DFT results

PET-OMat-S (machine-learned potential) predicts that a neutral missing zinc atom (v_Zn) (site 1 of 4) in Mg3Zn4S2Se5 [R3m, No. 160] (42-atom host supercell, chemical potentials taken from the elemental phases) has a formation energy of 3.13 eV.
r2SCAN meta-GGA predicts that a neutral missing rhodium atom (v_Rh) (site 1 of 2) in Y4Rh3Au [P4/mmm, No. 123] (32-atom host supercell, chemical potentials taken from the elemental phases) has a formation energy of 1.84 eV.
vdW-DF3-opt2 predicts that a neutral missing scandium atom (v_Sc) (next to 2 Ge, 10 Sc and 3 Te) in Sc10Ge3Te3 [P-62m, No. 189] (32-atom host supercell, chemical potentials taken from the elemental phases) (remark: doubtful: it includes the strain energy of another functional's geometry) has a formation energy of 1.66 eV.
MS1 gives a neutral aluminum-on-phosphorus antisite (Al_P) (site 3 of 7) in In4Ga2AlP7 [Cm, No. 8] (42-atom host supercell, chemical potentials taken from the elemental phases) (remark: doubtful: it includes the strain energy of another functional's geometry) a formation energy of 3.06 eV.
GGA-PBEsol predicts that a neutral missing nitrogen atom (v_N) (site 2 of 6) in In2AlN3 [Cm, No. 8] (36-atom host supercell, chemical potentials taken from the elemental phases) has a formation energy of 2.83 eV.
PET-OMat-S (machine-learned potential) predicts that a neutral missing tantalum atom (v_Ta) in TaNb6 [I4/mmm, No. 139] (Ta-rich limit, 35-atom supercell) has a formation energy of 2.66 eV.
GGA-PBEsol gives a neutral missing fluorine atom (v_F) (next to 2 Ca) in Cs4CaF5 [I4/m, No. 87] (30-atom host supercell, chemical potentials taken from the elemental phases) a formation energy of 6.57 eV.
r2SCAN+D3(BJ) gives neutral hydrogen in an interstitial position (H_i) in Mg2Ga2S5 [P-3m1, No. 164] (36-atom host supercell, chemical potentials taken from the elemental phases) a formation energy of 1.95 eV.
GGA-PBEsol gives a neutral indium-on-strontium antisite (In_Sr) in SrCuInS3 [Cmcm, No. 63] (36-atom host supercell, chemical potentials taken from the elemental phases) a formation energy of 4.04 eV.
DFT-LDA predicts that a neutral missing cadmium atom (v_Cd) in CdPbAs2 [I-42d, No. 122] (32-atom host supercell, chemical potentials taken from the elemental phases) (remark: doubtful: it includes the strain energy of another functional's geometry) has a formation energy of 2.51 eV.
MS0 predicts that a neutral missing oxygen atom (v_O) (site 1 of 4) in MgO8Cl2 [P21/c, No. 14] (44-atom host supercell, chemical potentials taken from the elemental phases) (remark: doubtful: it includes the strain energy of another functional's geometry) has a formation energy of 0.55 eV.
r2SCAN meta-GGA predicts that neutral hydrogen in an interstitial position (H_i) in Zr6RhAl2 [P-62m, No. 189] (27-atom host supercell, chemical potentials taken from the elemental phases) has a formation energy of -0.78 eV.
optB88-vdW gives a neutral missing barium atom (v_Ba) in BaYCu2Ge2 [P-3m1, No. 164] (24-atom host supercell, chemical potentials taken from the elemental phases) (remark: doubtful: it includes the strain energy of another functional's geometry) a formation energy of 3.64 eV.
HSE06+D3(BJ) predicts that a neutral missing zirconium atom (v_Zr) in Zr3TaTe8 [R-3m, No. 166] (24-atom host supercell, chemical potentials taken from the elemental phases) (remark: doubtful: it includes the strain energy of another functional's geometry) has a formation energy of 5.35 eV.
PET-OMat-S (machine-learned potential) gives a neutral missing tellurium atom (v_Te) (next to 3 Bi and 3 Sb) in a sheet of BiSbTe3 (20-atom host supercell, chemical potentials taken from the elemental phases) a formation energy of 1.79 eV.
MACE-MPA-0 (machine-learned potential) predicts that neutral lithium in an interstitial position (Li_i) in MoTiTe4 [P-6m2, No. 187] (24-atom host supercell, chemical potentials taken from the elemental phases) (remark: doubtful: it includes the strain energy of another functional's geometry) has a formation energy of -0.82 eV.
PET-OMAD-S (machine-learned potential) predicts that a neutral Al-on-Au antisite (next to 4 Al and 8 Pd) in Pd4Au3Al [I4/mmm] (32-atom cell, from the pure elements) has a formation energy of -2.24 eV.
r2SCAN+rVV10 predicts that a neutral oxygen self-interstitial (O_i) in Al2Ti2GeO9 [C2/m, No. 12] (56-atom host supercell, chemical potentials taken from the elemental phases) (remark: doubtful: the cell isn't fully relaxed) has a formation energy of 1.39 eV.
GGA-PBEsol gives a neutral missing carbon atom (v_C) in monoclinic BaCO3 (40-atom host supercell, chemical potentials taken from the elemental phases) a formation energy of 6.46 eV.
r2SCAN meta-GGA gives a neutral Ga vacancy (next to 3 As and 1 P) in Ga3AlPAs3 [P3m1] (32-atom cell, from the pure elements) (remark: doubtful) a formation energy of 3.78 eV.
HSE06 hybrid DFT gives a neutral missing selenium atom (v_Se) (site 4 of 4) in NaTi5Se8 [C2/m, No. 12] (28-atom host supercell, chemical potentials taken from the elemental phases) (remark: doubtful: it includes the strain energy of another functional's geometry) a formation energy of 2.95 eV.
r2SCAN meta-GGA predicts that a neutral missing aluminum atom (v_Al) (site 2 of 4) in GaAl7N8 [Fmm2, No. 42] (48-atom host supercell, chemical potentials taken from the elemental phases) has a formation energy of 8.47 eV.
GGA-PBEsol predicts that neutral nitrogen in an interstitial position (N_i) in CaLa4Te5 [I4/m, No. 87] (30-atom host supercell, chemical potentials taken from the elemental phases) has a formation energy of -1.40 eV.
r2SCAN+SOC predicts that a neutral ruthenium self-interstitial (Ru_i) in La9Ru4In5 [I4/mmm, No. 139] (36-atom host supercell, chemical potentials taken from the elemental phases) (remark: doubtful: it includes the strain energy of another functional's geometry) has a formation energy of 0.67 eV.